DFT results

1. H interstitial near where Si3N4 meets the (1-100) face of GaN, amorphous Si3N4 layer, 3.4 Å away from interface 2, bonded to 1 nitrogen when the charge is +1 and to 1 silicon when it is -1: HSE (remark: one site in one model; a metastable level; the H stays a proton, with its electrons on the stack's own atoms; this method missed its lab check; includes rebonding) defect level above the GaN VBM for a change of charge from -1 to 0 with atoms frozen in the initial-state geometry 1.11 eV, E(q = 0, geometry of q = -1) − E(q = 0, relaxed geometry) 1.65 eV, ΔQ between the relaxed geometries of charge states 0 and -1 2.3 amu^½ Å
2. Ga vacancy near the Al2SiO5/GaN(0001) interface, depth 1.5 Å in GaN, interface 2 = N-polar (000-1) GaN meeting Al2SiO5, 4 N nearest neighbours: HSE (remark: one site in one model; this method missed its lab check) defect level above the GaN VBM for a change of charge from -1 to -2 with atoms frozen in the initial-state geometry 3.08 eV, E(q = -2, geometry of q = -1) − E(q = -2, relaxed geometry) 1.04 eV, defect level above the GaN VBM for a change of charge from -2 to -1 with atoms frozen in the initial-state geometry 1.30 eV, E(q = -1, geometry of q = -2) − E(q = -1, relaxed geometry) 0.74 eV, ΔQ between the relaxed geometries of charge states -1 and -2 2.5 amu^½ Å
3. interstitial H near the interface of pseudomorphic Al0.5Ga0.5N on GaN(0001), 6.3 Å into the Al0.5Ga0.5N from interface 1, the Ga face, (0001), of GaN against Al0.5Ga0.5N, bonded to 1 Ga + 1 N at charge +1, bonded to 1 Al + 2 Ga at charge -1: HSE (remark: one site in one model; one charge is only metastable; the H stays a proton, with its electrons on the stack's own atoms; its depth differs with its charge; this method missed its lab check; includes rebonding) defect level above the GaN VBM for a change of charge from 0 to +1 with atoms frozen in the initial-state geometry 2.48 eV, E(q = +1, geometry of q = 0) − E(q = +1, relaxed geometry) 1.30 eV, ΔQ between the relaxed geometries of charge states +1 and 0 8.9 amu^½ Å
4. near-interface O vacancy in HfO2/GaN(0001), 1.9 Å deep in a-HfO2 on N-face GaN (000-1), interface 2, 2 Hf neighbours: HSE (remark: one site in one model; one charge is only metastable; this method missed its lab check; includes rebonding) defect level above the GaN VBM for a change of charge from 0 to +1 with atoms frozen in the initial-state geometry 2.43 eV, E(q = +1, geometry of q = 0) − E(q = +1, relaxed geometry) 0.94 eV, ΔQ between the relaxed geometries of charge states +1 and 0 9.5 amu^½ Å